DFT results

* Cs2AgSbBr6 [Fm-3m], on the lattice of Cs2AgSbI6: r²SCAN calculated band gap 1.5 eV; vs lab value: unstrained Cs2AgSbBr6 (double perovskite, Fm-3m): band gap = 1.64 eV (indirect)
* TaMoTe4 [P2/m]: r2SCAN+rVV10 calculated band gap 0.0 eV